Simulation summary

| formula | system | theory | remark | E_TS(covered) − E_TS(clean), both relative to the gas phase [eV] |
|---|---|---|---|---|
| the reaction N2O* → N2* + O* on Ru(0001) precovered with 2.0 CH2CHCHCH2 per nm² | 1.02 nm² cell | RPBE//rev-vdW-DF2 | the clean surface's value is doubtful | -0.06 |
| the reaction MoO2(acac)2* → MoO2(CH3C(O)CC(CH3)O)(acac)* + H* on Mo(110) precovered with 9.1 NH per nm² | 1.75 nm² cell, acac: acetylacetonate | rev-vdW-DF2 | this method missed its lab check on clean surfaces' barriers; the layer has a lower arrangement that the search missed; the layer rearranges into a higher form than its reference, and a lower one may exist | 1.36 |
| reaction Ir(CH2CHCH2)3* + O* → Ir(CH2CHCH2)2(CH2CHCH)* + OH* on Ir(111) precovered with 7.4 O per nm² | 1.61 nm² surface supercell | rev-vdW-DF2 | this method missed its lab check on clean surfaces' barriers; the barrier may be far too high, as the path may not begin at the reactant's lowest pose; it binds differently on the clean surface; the clean surface's cell may differ in width | 1.29 |
| N2O* dissociation to NO* and N* on Rh(111) with 1.9 preadsorbed methylcyclopentadienyl groups per nm² | 1.57 nm² surface supercell | RPBE//rev-vdW-DF2 | the clean surface's cell may differ in width | 0.13 |
| dissociation of adsorbed SiH3N(CH3)2 into SiH2N(CH3)2* and H* on Si-terminated WSi2(112) (tetragonal phase) bearing 9.6 CO per nm² | 1.24 nm² surface supercell | optB88-vdW//rev-vdW-DF2 | the same calculation in rev-vdW-DF2 missed its lab check on clean surfaces' barriers; the layer has a lower arrangement that the search missed; the barrier may be far too high, as the path may not begin at the reactant's lowest pose; the saddle has no imaginary mode on a rigid slab; the surface itself rearranges; counts from the reactant's rearranged layer; the search may have missed a lower arrangement of the layer; may include a further rebuilding of the surface; the layer is metastable | 1.00 |
| surface step Si3H8* + I* → SiH3SiH2SiH2* + HI* on the Si-terminated Mo3Si(110) surface carrying 5.9 preadsorbed I per nm² | 1.35 nm² surface supercell | r²SCAN+rVV10//rev-vdW-DF2 | the same calculation in rev-vdW-DF2 missed its lab check on clean surfaces' barriers; the layer rearranges into a higher form than its reference, and a lower one may exist; it binds differently on the clean surface | 4.09 |
| reaction Pt(CH3)3(Cp)* → Pt(CH3)2(Cp)* + CH3* on Si-terminated PtSi(011) (axes b < a < c) precovered with 3.8 CH3 per nm² | 1.58 nm² surface supercell | r²SCAN+rVV10//rev-vdW-DF2 | the same calculation in rev-vdW-DF2 missed its lab check on clean surfaces' barriers; the saddle is mainly another motion than the bond's breaking; it binds differently on the clean surface | -0.32 |
| reaction Cu(hfac)(vtms)* → Cu(vtms)* + hfac* on Al-terminated θ-CuAl2(001) precovered with 1.6 hfac per nm² | 1.83 nm² cell, hfac: hexafluoroacetylacetonate, vtms: vinyltrimethylsilane, SiC5H12 | r²SCAN+rVV10//rev-vdW-DF2 | the same calculation in rev-vdW-DF2 missed its lab check on clean surfaces' barriers; the layer rearranges into a higher form than its reference, and a lower one may exist; it binds differently on the clean surface | 1.52 |
| the reaction RuCp2* → Ru(Cp)* + (Cp)* on Al-terminated RuAl(100) precovered with 2.5 (Cp) per nm² | 1.61 nm² cell | r²SCAN+rVV10//rev-vdW-DF2 | the same calculation in rev-vdW-DF2 missed its lab check on clean surfaces' barriers; only an estimate, as no saddle converged; the clean surface's value is doubtful | 0.98 |